DFT results

| Formula | Space group | Case | Functional | Remark | Surface energy [J/m²] |
|---|---|---|---|---|---|
| CaBiTaO<sub>5</sub> | P2<sub>1</sub>/c | (10-1) surface | r²SCAN | - | 0.82 |
| BaZnBe2O4 | P-62c | (10-10) surface | r²SCAN | - | 1.06 |
| Eu2RhH6 | Fm-3m | (211) surface | r²SCAN | - | 0.75 |
| AgCu<sub>2</sub>AsTe<sub>4</sub> | I-42m | (001) surface | r²SCAN+rVV10 | - | 0.49 |
| Cu<sub>12</sub>Al<sub>3</sub>Si | P4/mmm | (113) surface | r²SCAN | - | 1.53 |
| Fe<sub>3</sub>Co<sub>4</sub>Al | P4/mmm | (100) surface | r²SCAN | - | 2.65 |
| CaCe<sub>2</sub>ThN<sub>4</sub> | Cmmm | (010) surface | r²SCAN | - | 0.81 |
| Sr<sub>9</sub>Sn<sub>3</sub>O<sub>2</sub> | P-3m1 | (01-11) surface | r²SCAN | perhaps lowered by a distortion | 0.65 |